Simulation summary

[r2SCAN] BaCaAg (P21/c), (001) surface, ending in Ca over Ba: outward shift δz of outer Ca atoms with respect to mid-slab = -0.18 Å
[r²SCAN+rVV10] (10-11)-oriented Nb2Rb3Br9 surface (P63/mmc), outermost layer Br, subsurface Rb: outward shift δz of outer Br atoms with respect to mid-slab = -0.08 Å
[r2SCAN] (130)-oriented CuYBaS3 surface (Cmcm), outermost layer Cu, subsurface Ba: outward shift δz of outer Cu atoms with respect to mid-slab = -0.50 Å
[r2SCAN] NaMn(CN)3 (R-3), (11-20) surface, ending in N (out of CN2) over C, N, CN (out of CN2), C, Na2Mn2, C and CN2: outward shift δz of outer N atoms with respect to mid-slab = 0.49 Å
[r²SCAN+rVV10] (001)-oriented C16H12CdCl2N4O2 surface (C2/c), outermost layer H, subsurface H and H: outward shift δz of outer H atoms with respect to mid-slab = 0.00 Å
[r2SCAN] (101)-oriented IrSnCuS4 surface (Imma), outermost layer half a layer of Sn, subsurface Cu: outward shift δz of outer Sn atoms with respect to mid-slab = 0.19 Å
[r2SCAN] (101)-oriented Ni2NdSi2 surface (I4/mmm), outermost layer half a layer of Nd, subsurface Ni: outward shift δz of outer Nd atoms with respect to mid-slab = -0.18 Å
[r2SCAN] (101)-oriented InMgSc6 surface (P4/mmm), outermost layer half a layer of ScMg, subsurface 2 Sc: outward shift δz of outer Mg atoms with respect to mid-slab = -0.16 Å, outward shift δz of outer Sc atoms with respect to mid-slab = -0.19 Å
[r2SCAN] (01-13)-oriented Zn2Cu2Ca3P4 surface (P-3m1), outermost layer Zn, subsurface P: outward shift δz of outer Zn atoms with respect to mid-slab = -0.45 Å
[r2SCAN] (010)-oriented beta-platinum dioxide surface, outermost layer O, subsurface Pt: outward shift δz of outer O atoms with respect to mid-slab = 0.29 Å
[r2SCAN] (131)-oriented NiErSi3 surface (Cmmm), outermost layer NiSi3, subsurface 2 Er: outward shift δz of outer Ni atoms with respect to mid-slab = -0.27 Å
[r2SCAN] (111)-oriented AlCa3O surface (Pm-3m), outermost layer half a layer of O, subsurface Ca3Al: outward shift δz of outer O atoms with respect to mid-slab = -0.44 Å
[r2SCAN] (110)-oriented Rh5FeSc2B2 surface (P4/mbm), outermost layer half a layer of Fe, subsurface ScRh2: outward shift δz of outer Fe atoms with respect to mid-slab = -0.12 Å
[r2SCAN] (010)-oriented HP-clinoenstatite magnesium metasilicate surface, outermost layer MgO2, subsurface MgSi2O2: outward shift δz of outer Mg atoms with respect to mid-slab = -0.25 Å, outward shift δz of outer O atoms with respect to mid-slab = -0.01 Å
[r2SCAN] (010)-oriented Ag2PO4 surface (Fddd), outermost layer 2 O, subsurface Ag: outward shift δz of outer O atoms with respect to mid-slab = -0.05 Å
[r2SCAN] (10-10)-oriented PdSrP surface (P63/mmc), outermost layer half a layer of Sr, subsurface PdP: outward shift δz of outer Sr atoms with respect to mid-slab = -0.29 Å